Within PBEsol (partly with r2SCAN force constants) + T-matrix and Boltzmann transport, La_Si in 4H-SiC [P6₃mc] (4H polytype, quasicubic silicon site, -1 charge state, without phonon-electron scattering, orientational average) (remark: the same calculation in r2SCAN missed its lab check on dopants that give free carriers; the defect's scattering is probably a little low; rough, as it's largely extrapolated to long waves; from a small supercell, whose images affect the defect strongly) is found to have a lattice thermal conductivity at 300 K (1e21 defects/cm³) of 33.2 W/(m K).